DFT results

Crystal & Space group & System & Theory & Result \\
\hline
Ti₄S₂Se₃Te₃ & P3m1 & bromine atom occupying a tellurium lattice site (Br_{Te}) (site 3 of 3), site fraction 1/9 & PBE+D3(BJ) & near-Fermi-level density of states (DOS, window half-width ≈ 0.4 eV) 0.605 states/eV per atom \\
K₁₂C₂TeSe & P2/m & - & PBE+D3(BJ) & calculated bandgap 0.00 eV \\